An isolated sheet of SnAsSe3 (+1.2% in-plane uniaxial strain perpendicular to the shortest lattice vector) was studied in DFT-LDA, where its calculated smallest direct gap equals 0.674 eV. Within HSE06@PBE, ordered AlSe0.75S0.25 (No. 156) (with the lattice vectors of Ga4Se3S) is found to have a calculated smallest direct gap of 2.660 eV. cotunnite-type CaH2 (Pnma) (+2.25% shear strain between [001] and [100]) was studied in vdW-DF-C09, where its calculated smallest direct gap equals 3.717 eV. Within HSE06@PBE, In3Al2BP6 (No. 8) is found to have a calculated smallest direct gap of 1.295 eV.